Simulation summary

GaMnLa3Se7 (P63) by r²SCAN => total magnetic moment per atom 0.0 μB/atom
La3C4N8Br (P21/m) by r2SCAN+rVV10 => total magnetic moment per atom 0.0 μB/atom
Zr2RbF9 (P-3m1) by GGA-PBE => total magnetic moment per atom 0.0 μB/atom
SnRbBSe3 (Cm) by r2SCAN+rVV10 => total magnetic moment per atom 0.0 μB/atom
GdLi2 (Fd-3m) by GGA-PBE => total magnetic moment per atom 0.0 μB/atom
Li3Bi-type Na3N by r²SCAN => total magnetic moment per atom 0.0 μB/atom
Ga2Eu3F8 (I4/mmm) by r2SCAN+rVV10 (remark: the magnetic order is undecided) => total magnetic moment per atom 1.5 μB/atom
CoK2P2 (Cmcm) by r²SCAN (remark: the magnetic order is undecided) => total magnetic moment per atom 0.2 μB/atom
In2KRbSe4 (P4/mcc) by r2SCAN+rVV10 => total magnetic moment per atom 0.0 μB/atom
NaAuO2 (C2/m) by r2SCAN+rVV10 => total magnetic moment per atom 0.0 μB/atom
Be2Mn2La (I4/mmm) by r²SCAN => total magnetic moment per atom 0.0 μB/atom
TlCsPo (P-43m) by GGA-PBE => total magnetic moment per atom 0.0 μB/atom
FeCs3Cl5 (Cmcm) by r2SCAN+U+rVV10 => total magnetic moment per atom 0.0 μB/atom
Ag3Cs3F13 (P-1) by r2SCAN+rVV10 (remark: the magnetic order is undecided) => total magnetic moment per atom 0.0 μB/atom
LiGaS2 (Pna21) by GGA-PBE => total magnetic moment per atom 0.0 μB/atom
Ti2NaN3 (Cmc21) by r²SCAN => total magnetic moment per atom 0.0 μB/atom
FeCaSrH6 (F-43m) by GGA-PBE => total magnetic moment per atom 0.0 μB/atom
Li2Sb (P-62m) by GGA-PBE => total magnetic moment per atom 0.0 μB/atom
hP16-WB3 (P63/mmc) by r²SCAN => total magnetic moment per atom 0.0 μB/atom
MoCs2Cl6 (Fm-3m) by r2SCAN+U+rVV10 (remark: the magnetic order is undecided) => total magnetic moment per atom 0.2 μB/atom
Mn3FeSnSb3 (C2/c) by r²SCAN => total magnetic moment per atom 1.7 μB/atom
Tl2SiTeO6 (R3) by r2SCAN+rVV10 => total magnetic moment per atom 0.0 μB/atom
RhTa4B4 (C2/m) by GGA-PBE => total magnetic moment per atom 0.0 μB/atom
BeNi4V (P4/nmm) by r²SCAN => total magnetic moment per atom 0.0 μB/atom